DFT results

Mn<sub>3</sub>Co<sub>4</sub>Sn (P4/mmm, No. 123) by PBE -> magnetic moment per atom 1.63 μB per atom
Na10Hg2O7 (Fmm2) by r2SCAN -> magnetic moment per atom 0.00 μB per atom